First-principles data

crystal	symmetry	system	functional	calculated band-gap energy [eV]
Fe-Ni-Al compound FeNi₃Al₄	P4/mmm	under biaxial strain of -1.2% in the (100) plane	rev-vdW-DF2	0.00